Task: estimate the CCSD(T)//ωB97X-D3(BJ) result for the reaction CaH2(g) + e⁻ → CaH(g) + H⁻(g) (remark: not checked against measurements).
Answer: thermodynamic threshold energy at 0 K 1.88 eV